Computed values

When Ca6NbO8 in Fm-3m is calculated with r2SCAN, the mean phonon frequency (Ca) is 233 cm-1, the mean phonon frequency (Nb) is 229 cm-1 and the mean phonon frequency (O) is 366 cm-1.
When cubic Mg2BiO4 in Fd-3m is calculated with r2SCAN, the mean phonon frequency (Bi) is 126 cm-1, the mean phonon frequency (Mg) is 318 cm-1 and the mean phonon frequency (O) is 382 cm-1.
We ran r2SCAN+U on In2AlMoO6 in R3 and found that its mean phonon frequency (In) is 172 cm-1, its mean phonon frequency (Al) is 387 cm-1, its mean phonon frequency (Mo) is 236 cm-1 and its mean phonon frequency (O) is 456 cm-1.
We ran r2SCAN on rhombohedral MgPtB2O6 in R-3 and found that its mean phonon frequency (Mg) is 310 cm-1, its mean phonon frequency (Pt) is 207 cm-1, its mean phonon frequency (B) is 901 cm-1 and its mean phonon frequency (O) is 560 cm-1.
We ran r2SCAN on rhombohedral Mg2PSe in R3m and found that its mean phonon frequency (Mg) is 214 cm-1, its mean phonon frequency (P) is 248 cm-1 and its mean phonon frequency (Se) is 122 cm-1.
When orthorhombic YOF in Pbca is calculated with r2SCAN, the mean phonon frequency (Y) is 192 cm-1, the mean phonon frequency (O) is 424 cm-1 and the mean phonon frequency (F) is 286 cm-1.
When Eu(SeO3)Cl in Pnma is calculated with r2SCAN, the mean phonon frequency (Eu) is 126 cm-1, the mean phonon frequency (Se) is 250 cm-1, the mean phonon frequency (Cl) is 132 cm-1 and the mean phonon frequency (O) is 406 cm-1.
When hexagonal Fe2Cs3F9 in P63/mmc is calculated with r2SCAN+U, the mean phonon frequency (Cs) is 63 cm-1, the mean phonon frequency (Fe) is 272 cm-1 and the mean phonon frequency (F) is 264 cm-1.
We ran r2SCAN on tetragonal Al3Fe in P42/mnm and found that its mean phonon frequency is 279 cm-1, its Debye temperature of the mean phonon frequency is 534 K, its widest phonon gap is 11 cm-1, its zero point energy is 51.8 meV/atom and its isochoric specific heat at 298 K is 0.621 J/(g K).
When K2C3O3N3H in Cmcm is calculated with r2SCAN, the mean phonon frequency (K) is 117 cm-1, the mean phonon frequency (C) is 982 cm-1, the mean phonon frequency (O) is 489 cm-1, the mean phonon frequency (N) is 710 cm-1 and the mean phonon frequency (H) is 1764 cm-1.
We ran r2SCAN+U on monoclinic V3Ba2O9 in P21 and found that its mean phonon frequency (Ba) is 92 cm-1, its mean phonon frequency (V) is 383 cm-1 and its mean phonon frequency (O) is 423 cm-1.
We ran r2SCAN on tetragonal Mn2TbSi2 in I4/mmm and found that its mean phonon frequency (Tb) is 107 cm-1, its mean phonon frequency (Mn) is 200 cm-1 and its mean phonon frequency (Si) is 297 cm-1.
We ran r2SCAN on orthorhombic Ba2YC2O6F3 in Pbcn and found that its mean phonon frequency (Ba) is 105 cm-1, its mean phonon frequency (Y) is 192 cm-1, its mean phonon frequency (C) is 1011 cm-1, its mean phonon frequency (O) is 504 cm-1 and its mean phonon frequency (F) is 246 cm-1.
When orthorhombic Ga2SiO4F2 in Pnma is calculated with r2SCAN, the mean phonon frequency (Ga) is 251 cm-1, the mean phonon frequency (Si) is 581 cm-1, the mean phonon frequency (O) is 530 cm-1 and the mean phonon frequency (F) is 345 cm-1.
We ran r2SCAN+U on rhombohedral CoCaSr3O6 in R-3c and found that its mean phonon frequency (Sr) is 147 cm-1, its mean phonon frequency (Ca) is 267 cm-1, its mean phonon frequency (Co) is 322 cm-1 and its mean phonon frequency (O) is 379 cm-1.
We ran r2SCAN on monoclinic GaCd2CuS4 in Cm and found that its mean phonon frequency is 187 cm-1, its Debye temperature of the mean phonon frequency is 359 K, its widest phonon gap is 49 cm-1, its zero point energy is 34.8 meV/atom and its isochoric specific heat at 298 K is 0.377 J/(g K).
When rhombohedral IrCaSr3O6 in R-3c is calculated with r2SCAN, the mean phonon frequency (Sr) is 140 cm-1, the mean phonon frequency (Ca) is 254 cm-1, the mean phonon frequency (Ir) is 188 cm-1 and the mean phonon frequency (O) is 378 cm-1.
When monoclinic Rb2H3PO8Se in Pc is calculated with r2SCAN, the mean phonon frequency (Rb) is 77 cm-1, the mean phonon frequency (H) is 1529 cm-1, the mean phonon frequency (P) is 619 cm-1, the mean phonon frequency (Se) is 326 cm-1 and the mean phonon frequency (O) is 459 cm-1.
When alpha-Al2SrO4 is calculated with r2SCAN, the mean phonon frequency (Sr) is 128 cm-1, the mean phonon frequency (Al) is 491 cm-1 and the mean phonon frequency (O) is 469 cm-1.
When Cu2ZnGeTe3S in Cm is calculated with r2SCAN+rVV10, the mean phonon frequency is 149 cm-1, the Debye temperature of the mean phonon frequency is 286 K, the widest phonon gap is 56 cm-1, the zero point energy is 27.7 meV/atom and the isochoric specific heat at 298 K is 0.278 J/(g K).
When alpha-NaTiO5P is calculated with r2SCAN, the mean phonon frequency (Na) is 180 cm-1, the mean phonon frequency (Ti) is 316 cm-1, the mean phonon frequency (P) is 636 cm-1 and the mean phonon frequency (O) is 498 cm-1.
We ran r2SCAN on hexagonal AlCa3Na3P4 in P63mc and found that its mean phonon frequency (Na) is 160 cm-1, its mean phonon frequency (Ca) is 165 cm-1, its mean phonon frequency (Al) is 308 cm-1 and its mean phonon frequency (P) is 225 cm-1.
We ran r2SCAN+U on tetragonal CrBiSbO6 in P42nm and found that its mean phonon frequency (Bi) is 128 cm-1, its mean phonon frequency (Cr) is 294 cm-1, its mean phonon frequency (Sb) is 225 cm-1 and its mean phonon frequency (O) is 417 cm-1.
We ran r2SCAN+U on monoclinic MoInSr2O6 in P21/c and found that its mean phonon frequency (Sr) is 131 cm-1, its mean phonon frequency (In) is 184 cm-1, its mean phonon frequency (Mo) is 261 cm-1 and its mean phonon frequency (O) is 389 cm-1.
When Zn3MnSe4 in I-42m is calculated with r2SCAN, the mean phonon frequency (Zn) is 143 cm-1, the mean phonon frequency (Mn) is 166 cm-1 and the mean phonon frequency (Se) is 156 cm-1.
We ran r2SCAN on monoclinic KSbB2O6 in Cc and found that its mean phonon frequency (K) is 123 cm-1, its mean phonon frequency (Sb) is 245 cm-1, its mean phonon frequency (B) is 912 cm-1 and its mean phonon frequency (O) is 512 cm-1.
When monoclinic Al2EuCl8 in P2/c is calculated with r2SCAN+rVV10, the mean phonon frequency (Eu) is 78 cm-1, the mean phonon frequency (Al) is 366 cm-1 and the mean phonon frequency (Cl) is 173 cm-1.
We ran r2SCAN+rVV10 on ZnIn2SnAs4 in I-42m and found that its mean phonon frequency is 152 cm-1, its Debye temperature of the mean phonon frequency is 293 K, its widest phonon gap is 0 cm-1, its zero point energy is 28.4 meV/atom and its isochoric specific heat at 298 K is 0.265 J/(g K).
When monoclinic W2InAgO8 in C2/c is calculated with r2SCAN, the mean phonon frequency (Ag) is 99 cm-1, the mean phonon frequency (In) is 165 cm-1, the mean phonon frequency (W) is 193 cm-1 and the mean phonon frequency (O) is 464 cm-1.
When monoclinic Nb4Ag2O11 in Cc is calculated with r2SCAN, the mean phonon frequency (Ag) is 64 cm-1, the mean phonon frequency (Nb) is 239 cm-1 and the mean phonon frequency (O) is 422 cm-1.
When rhombohedral AlScCO in R-3m is calculated with r2SCAN, the mean phonon frequency (Sc) is 257 cm-1, the mean phonon frequency (Al) is 394 cm-1, the mean phonon frequency (C) is 583 cm-1 and the mean phonon frequency (O) is 446 cm-1.
We ran r2SCAN+U on triclinic FeMg7Si4O16 in P-1 and found that its mean phonon frequency (Mg) is 321 cm-1, its mean phonon frequency (Fe) is 214 cm-1, its mean phonon frequency (Si) is 593 cm-1 and its mean phonon frequency (O) is 503 cm-1.